DFT results

Calculations on a zinc atom occupying a mercury lattice site (ZnHg) (next to 1 S and 3 Se) in Hg3SSe2 [Cm, No. 8] (site fraction 1/18) with PBE0-1/3 yield a theoretical largest spacing between adjacent energy levels near the Fermi level of 1.300 eV and a theoretical gap between the highest occupied and lowest unoccupied levels of 1.300 eV.
Calculations on Mg2LaInSi [I4mm] with DFT-PBEsol yield a D(E) averaged from about 0.4 eV below to about 0.4 eV above E_F of 0.495 states/eV per atom.
With DFT-HSE06, we obtain for Pt3SeTe5 [P31m] a D(E) averaged from about 0.4 eV below to about 0.4 eV above E_F of 0.251 states/eV per atom.
Calculations on GaAlN2 [Pna21] with DFT-HSE06 yield a theoretical E_g of 4.44 eV.
With vdW-DF2, we obtain for the Ag2Te2Se(100) surface [C2/m, No. 12] (10.4 Å thick) a D(E) averaged from about 0.2 eV below to about 0.2 eV above E_F of 0.431 states/eV per atom.
Calculations on a (110) slab of VIr8 (approximately 11 Å thick, {100} in cubic notation) with DFT-HSE06 yield a theoretical E_g of 0.00 eV.
With DFT-HSE06, we obtain for NaLa2TlSe2S2 [P2/m] a volume of 29.6 Å3/atom.
With DFT-HSE06, we obtain for Y2ZrO5 [C2/c, No. 15] a theoretical largest spacing between adjacent energy levels near the Fermi level of 5.933 eV and a theoretical gap between the highest occupied and lowest unoccupied levels of 5.933 eV.
With HSE12s+SOC, we obtain for BaCuBSe3 [C2/m, No. 12] a theoretical E_g of 1.52 eV.
Calculations on Br substituting for S (site 2 of 6) in a sheet of W4MoS6Te4 (1 in 18) with DFT-HSE06 (remark: doubtful) yield a theoretical largest spacing between adjacent energy levels near the Fermi level of 1.024 eV, a net magnetic moment of the simulation cell (spin only) of 1 Bohr magnetons and a largest single-site spin moment (m_max) of 0.656 Bohr magnetons.
With HSE12, we obtain for the Ti2NbCN2(110) surface [I4/mmm, No. 139] (8.6 Å thick) a work function of 2.93 eV.
Calculations on CsCaHF2 [P4/mmm, No. 123] with DFT (LDA) yield a volume of 17.3 Å3/atom.
With SCAN, we obtain for CaCu2Ge [P63/mmc, No. 194] a D(E) averaged from about 0.4 eV below to about 0.4 eV above E_F of 0.332 states/eV per atom.
Calculations on a neutral In vacancy in In2GaAl4P7 [Imm2] (28-atom cell, from the pure elements) with PET-OMat-S (machine-learned potential) yield an E_form of 4.06 eV.
Calculations on the (001) surface of LaRuSn [C2/m] (14.9 Å film) with DFT-HSE06 yield a theoretical E_g of 0.00 eV.
Calculations on the (010) surface of ScZr5Rh6 [Cmmm] (6.9 Å film) with DFT-r2SCAN yield a surface formation energy of 1.56 J/m².